Calculated properties

Q: What does PET-OMAD-S (machine-learned potential) give for SrBeSbH in P3m1?
A: The volume per atom is 18.4 Å³/atom.

Task: estimate the MS-B86bl result for Nb2Pd in P4/nmm (at 2 GPa).
Answer: volume per atom 16.7 Å³/atom

Task: estimate the SCAN+rVV10 result for Hf3NbC2Si2 in P3m1.
Answer: volume per atom 14.7 Å³/atom

Q: What does DFT (LDA) give for Sn4SSe3 in R-3m?
A: The volume per atom is 25.0 Å³/atom.

Q: What does PET-OMat-S (machine-learned potential) give for TiW3 in Cmcm?
A: The volume per atom is 16.0 Å³/atom.

Q: What does hybrid DFT (HSE06) give for Pd3Pt3Cu2 in Immm?
A: The volume per atom is 14.2 Å³/atom.

Task: estimate the DFT-PBEsol result for CaBi2S4 in Cmcm.
Answer: volume per atom 24.6 Å³/atom

Q: What does DFT-PBEsol give for Zr2Ti2SnSb in I4mm?
A: The volume per atom is 20.1 Å³/atom.